We ran GGA-PBE on SiC (Ama2) and found that its electronic DOS in a window of about ±0.4 eV centered on the Fermi energy is 0.177 states/eV per atom.

When Re2C (No. 194) is calculated with r²SCAN, the electronic DOS in a window of about ±0.4 eV centered on the Fermi energy is 0.241 states/eV per atom.

We ran GGA-PBEsol on substitutional aluminum on the indium site in InAu2Bi (No. 187) (site fraction 1/8) (remark: doubtful) and found that its electronic DOS in a window of about ±0.4 eV centered on the Fermi energy is 0.351 states/eV per atom.

We ran GGA-PBE on Mn2Al5 (P4/mbm) and found that its electronic DOS in a window of about ±0.4 eV centered on the Fermi energy is 0.497 states/eV per atom, its spin polarization near the Fermi level is -23.34 % and its largest local magnetic moment (spin contribution) is 1.986 Bohr magnetons.

When Cu is calculated with GGA-PBEsol, the electronic DOS in a window of about ±0.4 eV centered on the Fermi energy is 0.319 states/eV per atom.

We ran PBE+D3(BJ) on Hf3S3TeSe2 (C2/m) and found that its electronic DOS in a window of about ±0.4 eV centered on the Fermi energy is 0.159 states/eV per atom and its mixing enthalpy with respect to P-3m1 HfSSe and P-3m1 HfSTe is 5.868 meV per atom.

We ran r2SCAN+rVV10 on HfNb2MnP2 (No. 31) and found that its electronic DOS in a window of about ±0.4 eV centered on the Fermi energy is 0.438 states/eV per atom, its spin polarization near the Fermi level is 5.25 % and its largest local magnetic moment (spin contribution) is 2.718 Bohr magnetons.

When Ru3RhAl4 (No. 229) is calculated with LDA, the electronic DOS in a window of about ±0.4 eV centered on the Fermi energy is 0.630 states/eV per atom.

We ran r²SCAN on substitutional indium on the hafnium site in SnHfGe2 (No. 160) (site fraction 1/7) and found that its electronic DOS in a window of about ±0.4 eV centered on the Fermi energy is 0.232 states/eV per atom.

When ZrSnTe4 (P-3m1) is calculated with r²SCAN, the electronic DOS in a window of about ±0.4 eV centered on the Fermi energy is 0.292 states/eV per atom.

We ran r²SCAN on substitutional antimony on the germanium site in A15 Nb3Ge (site fraction 1/8) (remark: doubtful) and found that its electronic DOS in a window of about ±0.4 eV centered on the Fermi energy is 0.917 states/eV per atom.

We ran r²SCAN on substitutional titanium on the hafnium site (next to 6 N) in Hf4CN3 (No. 221) (site fraction 1/16) and found that its electronic DOS in a window of about ±0.4 eV centered on the Fermi energy is 0.280 states/eV per atom.

When NbMoCN (No. 156) is calculated with GGA-PBE, the electronic DOS in a window of about ±0.4 eV centered on the Fermi energy is 0.368 states/eV per atom.

We ran r2SCAN+rVV10 on a neutral vacant tantalum site in HfTaSe4 (No. 164) (periodic cell with 24 atoms) and found that its electronic DOS in a window of about ±0.4 eV centered on the Fermi energy is 0.296 states/eV per atom.

When Ga substituting for Si in C54 TiSi2 (Fddd) (6.25% Ga) is calculated with GGA-PBEsol, the electronic DOS in a window of about ±0.4 eV centered on the Fermi energy is 0.395 states/eV per atom.

When a neutral vacant germanium site in ordered Si0.5Ge0.125Sn0.375 (No. 3) (periodic cell with 32 atoms) is calculated with r2SCAN+SOC, the electronic DOS in a window of about ±0.4 eV centered on the Fermi energy is 0.163 states/eV per atom.

When substitutional carbon on the nitrogen site in delta′-Ti2N (No. 141) (10% C doping) is calculated with GGA-PBEsol, the electronic DOS in a window of about ±0.4 eV centered on the Fermi energy is 0.474 states/eV per atom.

We ran GGA-PBE on substitutional mercury on the indium site in InBP2 (No. 160) (site fraction 1/7) and found that its electronic DOS in a window of about ±0.4 eV centered on the Fermi energy is 0.145 states/eV per atom.

When Fe3Ag (No. 221) is calculated with r²SCAN, the electronic DOS in a window of about ±0.4 eV centered on the Fermi energy is 0.872 states/eV per atom, the spin polarization near the Fermi level is -68.93 % and the largest local magnetic moment (spin contribution) is 2.996 Bohr magnetons.

When In substituting for Ge (site 1 of 2) in Ge2SbGaTe5 (P3m1) (25% In) is calculated with LDA, the electronic DOS in a window of about ±0.4 eV centered on the Fermi energy is 0.305 states/eV per atom.

When Hf2ZrAl (No. 25) is calculated with WC, the electronic DOS in a window of about ±0.4 eV centered on the Fermi energy is 0.917 states/eV per atom.

We ran r2SCAN+rVV10 on substitutional copper on the iron site in Zr2Fe (No. 140) (site fraction 1/8) and found that its electronic DOS in a window of about ±0.4 eV centered on the Fermi energy is 0.936 states/eV per atom.

We ran PW91 on a neutral silicon antisite on the tungsten site in ordered W0.5Mo0.5Ge0.5Si1.5 (No. 99) (periodic cell with 24 atoms) and found that its electronic DOS in a window of about ±0.4 eV centered on the Fermi energy is 0.280 states/eV per atom.

When a neutral nitrogen antisite on the carbon site in HfMoCN (No. 156) (periodic cell with 36 atoms) is calculated with r²SCAN, the electronic DOS in a window of about ±0.4 eV centered on the Fermi energy is 0.362 states/eV per atom.

We ran GGA-PBE on substitutional cadmium on the lithium site in Li2MnCoAs2 (No. 115) (site fraction 1/8) (remark: doubtful) and found that its electronic DOS in a window of about ±0.4 eV centered on the Fermi energy is 0.586 states/eV per atom, its spin polarization near the Fermi level is 0.39 %, its total magnetic moment per cell is 6.33 Bohr magnetons and its largest local magnetic moment (spin contribution) is 2.520 Bohr magnetons.

When CoTc3 (Pm-3m) is calculated with WC, the electronic DOS in a window of about ±0.4 eV centered on the Fermi energy is 1.015 states/eV per atom and the mixing enthalpy (reference states: Tc and Co, both in space group Fm-3m) is -34.71 meV per atom.

We ran r²SCAN on ordered Si1.5Ge0.5C (No. 4) and found that its electronic DOS in a window of about ±0.4 eV centered on the Fermi energy is 0.097 states/eV per atom.

We ran LDA on substitutional nitrogen on the phosphorus site (site 3 of 3) in Ga3BP3Sb (No. 25) (site fraction 1/12) and found that its electronic DOS in a window of about ±0.4 eV centered on the Fermi energy is 0.178 states/eV per atom.

We ran LAK on a neutral silicon antisite on the titanium site in TiNiSi4 (No. 166) (periodic cell with 24 atoms) and found that its electronic DOS in a window of about ±0.4 eV centered on the Fermi energy is 0.313 states/eV per atom.

When neutral interstitial carbon in ZrNbN2 (No. 51) (periodic cell with 32 atoms) is calculated with GGA-PBE, the electronic DOS in a window of about ±0.4 eV centered on the Fermi energy is 0.361 states/eV per atom.

We ran GGA-PBE on TiPtSi2 (Pmn21) and found that its electronic DOS in a window of about ±0.4 eV centered on the Fermi energy is 0.423 states/eV per atom.

When a neutral vacant aluminum site in AlWRu (No. 156) (periodic cell with 27 atoms) is calculated with GGA-PBEsol, the electronic DOS in a window of about ±0.4 eV centered on the Fermi energy is 0.597 states/eV per atom.